{"formula": "Rb2NiPdF6", "sg": "No. 160", "case": "element: Pd", "xc": "r²SCAN+U+V", "mean U_LR (r2SCAN) [eV]": 4.88, "average metal–ligand intersite Hubbard V from linear response (r2SCAN) [eV]": 1.38}